DFT results

At the r2SCAN+U level, BiFe2SbO6 in R3, rhombohedral shows a bulk modulus of 71 GPa.
At the DFT-r2SCAN level, Fe4Ge3Si in R3, rhombohedral shows a largest atomic moment of 1.89 μB, a magnetisation of 0.00 T, a size of the spin polarisation at Fermi level of 0.00 % and a lead of parallel spins over the best other order of -25 meV per magnetic atom.
According to DFT-r2SCAN, InZr2SiN5 in P21/c, monoclinic has a density of 5.95 g/cm³, an energy above competing phases of 57 meV/atom and a cohesive energy of 5.94 eV/atom.
According to r2SCAN+rVV10, SnNb2O5 in P21/c, monoclinic (remark: the magnetic order is undecided) has a largest atomic moment of 0.11 μB, a magnetisation of 0.02 T and a size of the spin polarisation at Fermi level of 46 %.